Simulation summary

| crystal | symmetry | system | functional | remark | result |
|---|---|---|---|---|---|
| Ga5As4Sb | #8 | - | rSCAN | - | calculated widest gap near the Fermi level 0.554 eV; calculated gap between filled and empty levels 0.554 eV |
| antifluorite Mg2Si | - | (110) slab, thickness t = 11.2 Å | PET-OMat-S (machine-learned potential) | - | surface energy 0.79 J/m² |
| Sn2Si4CGe5 | #1 | - | DFT-PBE | - | lattice constant a 3.906 Å; lattice constant b 6.923 Å; lattice constant c 10.55 Å |
| Al12As9Sb2P | #6 | - | DFT-PBE | doubtful | hole mass (harmonic mean over directions) 0.237 m_e |
| Ni | Fm-3m | (111) surface, 5.9 Å film | DFT (LDA) | - | mean distance to the nearest neighbour 2.400 Å; distance between the film's outermost nuclei 3.902 Å; shortest distance between two atoms 2.400 Å |
| GeSi7C4 | #156 | neutral missing Si atom (site 6 of 7), 36-site supercell | rev-vdW-DF2 | - | density of states within about 0.4 eV of the Fermi level 0.152 states/eV per atom |
| BaAu2PbO4 | #12 | (010) slab, thickness t = 9.5 Å | revPBE | doubtful | density of states within about 0.2 eV of the Fermi level 0.395 states/eV per atom |
| Mg3ZnO4 | #12 | N incorporated on the O sublattice (next to 5 Mg and 1 Zn), doped with 6.25% nitrogen | DFT-PBE | - | lattice constant a 10.07 Å; lattice constant b 3.038 Å; lattice constant c 5.206 Å; mean distance from the doped site to its 6 nearest neighbours 2.141 Å; change in volume per atom 0.636 % |
| Eu2STe | P4/mmm | - | DFT (LDA) | - | calculated band gap 0.00 eV |
| CdSnSbBi | #160 | - | DFT-PBEsol | - | density of states within about 0.4 eV of the Fermi level 0.209 states/eV per atom |
| SnGe3Se4 | #6 | - | rev-vdW-DF2 | - | lattice constant a 4.406 Å; lattice constant b 3.962 Å; lattice constant c 11.16 Å; density 5.561 g/cm³; mean distance to the nearest neighbour 2.617 Å; mean distance from Se to its 3 nearest neighbours 2.659 Å |
| Sn2SSe | #26 | free-standing 2D crystal, 4-layer-thick film | rev-vdW-DF2 | - | mean distance to the nearest neighbour 2.688 Å; height between the outermost atoms 20.11 Å; mean spacing of the layers 5.728 Å |
| CaF2-type CoSi2 | - | - | DFT-r2SCAN | - | density of states within about 0.4 eV of the Fermi level 0.329 states/eV per atom |
| pyrite-type CuSe2 | - | (001) slab, thickness t = 6.1 Å | DFT (LDA) | - | density of states within about 0.2 eV of the Fermi level 0.850 states/eV per atom |
| ZnSiN2 | #156 | (11-20) slab, thickness t = 6.1 Å | PBE0@PBE | - | ionization energy 6.78 eV |
| Hf2Zr3CN4 | #8 | neutral missing N atom (site 2 of 4), 30-site supercell | DFT-PBEsol | - | density of states within about 0.4 eV of the Fermi level 0.290 states/eV per atom |
| TiVW2O10 | Pmm2 | - | DFT-r2SCAN | - | largest spin moment on one atom 0.693 μB |
| ScGe2SbTe5 | P3m1 | As substituting for Te (next to 3 Sb), 1 in 20 | DFT-r2SCAN | - | calculated widest gap near the Fermi level 0.415 eV; calculated gap between filled and empty levels 0.000 eV |
| NaYF4 | #166 | (11-20) slab, thickness t = 7.9 Å | PBE0@PBE | - | ionization energy 9.92 eV |
| Nb5C2N3 | #187 | B incorporated on the C sublattice, 1/8 substitution | DFT-PBE | doubtful: it includes the strain energy of another functional's geometry | substitution energy 1.26 eV |
| InGa2AlO6 | #146 | neutral antisite Ga on the In sublattice, 40-atom supercell, elemental reference states | DFT-PBEsol | - | formation energy -0.72 eV |
| Hf3As2S3 | #189 | (10-10) slab, thickness t = 12.3 Å | DFT-PBEsol | doubtful | density of states within about 0.2 eV of the Fermi level 0.134 states/eV per atom |
| Al3GaN4 | P-43m | - | DFT-PBEsol | - | volume 10.7 Å³ per atom |
| Li2MgBi | P4/mmm | - | DFT-PBE | - | calculated band gap 0.00 eV |